Calculated properties

At the SCAN+rVV10 level, LiZn2AlO4 in I-42m shows a calculated max. energy gap near EF of 2.998 eV and a calculated HOMO-LUMO gap of 2.998 eV.

According to HSE06, LaYPt₂ in Amm2, #38 has an electronic DOS in a window of about ±0.2 eV centered on the Fermi energy of 0.543 states/eV per atom and an average vF of 5.700 10⁵ m/s.

At the BEEF-vdW level, Ti2W10Al3Cu in Fmm2 (remark: doubtful: it includes the strain energy of another functional's geometry) shows an alloy formation enthalpy from the P4̄m2 parent compounds TiW₅Al₂ and TiW₅Cu₂ of 15.27 meV atom⁻¹.

According to PBEsol+DMFT, a P-on-O substitution (5-fold site) in orthorhombic YTiO₃ (1-in-24 replacement) has a largest long-lived d-shell local moment in the paramagnetic state of 0.900 μ_B and a largest unscreened (instantaneous) d-shell local moment of 1.390 μ_B.

At the r²SCAN level, a B-on-C substitution in Ti₆CSb₂ in P6̄2m, #189 (1-in-6 replacement) shows an electronic DOS in a window of about ±0.4 eV centered on the Fermi energy of 0.823 states/eV per atom.

According to PBE0, ZnCd₃STe₃ in R3m, #160 (remark: doubtful: it includes the strain energy of another functional's geometry) has an alloy formation enthalpy from the P4̄3m parent compounds Cd₄STe₃ and Zn₄STe₃ of 6.74 meV atom⁻¹.

At the vdW-DF2 level, BaAgAlGe₂ in I4̄m2, #119 shows an electronic DOS in a window of about ±0.4 eV centered on the Fermi energy of 0.341 states/eV per atom.

According to PBEsol, an As-on-Sb substitution in Ti₄CSb₂P in P3̄m1, #164 (1-in-8 replacement) has an electronic DOS in a window of about ±0.4 eV centered on the Fermi energy of 0.587 states/eV per atom.

At the PBEsol level, sodium iron trifluoride in Pnma, #62 shows a calculated band gap of 0.00 eV.

According to HSE12s, a Ga-on-Si substitution (9-fold site) in LaPd₆Si₄ in P6̄m2, #187 (1-in-12 replacement) has an electronic DOS in a window of about ±0.4 eV centered on the Fermi energy of 0.355 states/eV per atom.

According to r2SCAN+SOC, Ca₂Ir₄NiP₃ in P4̄m2, #115 has an electronic DOS in a window of about ±0.4 eV centered on the Fermi energy of 0.512 states/eV per atom.

At the r²SCAN level, a neutral native Nb interstitial in Ca₆NbO₈ in I4/mmm, #139 (supercell size: 30 atoms, reference: pure elements) shows a defect formation energy of 4.03 eV.

At the PBEsol level, a neutral Si-on-Mo antisite in VW2MoSi8 in P4/mmm (48-atom cell, from the pure elements) shows a defect formation energy of 5.06 eV.

At the r²SCAN level, BiMoN₃ in C2/c, #15 shows a photon energy at which the absorption coefficient reaches 10 μm⁻¹ of 1.873 eV, a R(589 nm) of 35.78 %, a n(589 nm) of 3.817, an extinction coefficient k at 589 nm of 0.755, a n(193 nm) of 2.092 and an extinction coefficient k at 193 nm of 1.929.

According to mBEEF, ZrTiTe₄ in P2/m, #10 has an electronic DOS in a window of about ±0.4 eV centered on the Fermi energy of 0.376 states/eV per atom.

According to r²SCAN, CaPtAl in P4/nmm, #129 has a unit-cell parameter a of 4.242 Å and a c-axis lattice parameter of 7.011 Å.

At the HSE06 level, the (010) surface plane of MgMnBi₂S₄Cl₂ in C2/m, #12 (7.7-Å-thick slab) (remark: not the ground state) shows an ionization energy of 6.26 eV.

At the PET-MAD-S 1.6 (machine-learned potential) level, the (010) surface plane of Pd₃Ag₄ in Immm, #71 (5.9-Å-thick slab) shows a surface energy per unit area of 1.34 J m⁻².

According to WC, the (101) surface plane of Ca₃Mg₄ in I4/mmm, #139 (11.1-Å-thick slab) (remark: doubtful: it includes the strain energy of another functional's geometry) has a surface energy per unit area of 0.85 J m⁻².

According to HSE12s, WAlO₄ in C2/m, #12 has a calculated max. energy gap near EF of 2.417 eV and a calculated HOMO-LUMO gap of 2.417 eV.

At the r²SCAN level, AgCu2Cl4 in P-42m shows an electronic DOS in a window of about ±0.4 eV centered on the Fermi energy of 0.638 states/eV per atom, a spin polarisation in the vicinity of the Fermi level of -61.26 % and a max. atomic spin moment ms of 0.339 μ_B.

At the r²SCAN level, a Cd-on-Ti substitution in Ti₃InN in R3̄m, #166 (1-in-21 replacement) shows a substitution energy E_sub of 2.53 eV.

At the r²SCAN level, a vanadium-on-Ta substitution (site 2 of 2) in SrTa₄O₁₁ in P6₃22, #182 (1-in-8 replacement) shows a substitution energy E_sub of 2.80 eV.

At the vdW-DF3-opt1 level, a Sn-on-As substitution (site 1 of 3) in Zr₂CuAs₄ in P4̄m2, #115 (1-in-16 replacement) shows an electronic DOS in a window of about ±0.4 eV centered on the Fermi energy of 0.269 states/eV per atom.